Task: estimate the r2SCAN meta-GGA result for a (0 0 1)-oriented orthorhombic HScSn surface in Cmcm (remark: perhaps lowered by a distortion).
Answer: surface energy 0.66 J/m²

Task: estimate the r2SCAN meta-GGA result for the (113) surface of NbW in Cmmm.
Answer: surface energy 3.19 J/m²

Q: What does r²SCAN+rVV10 give for a (0 1 1)-oriented orthorhombic RuSb surface in Pnma?
A: The surface energy is 1.63 J/m².

Q: What does r2SCAN meta-GGA give for a (2 1 0)-oriented orthorhombic CaPdZn surface in Pnma?
A: The surface energy is 0.91 J/m².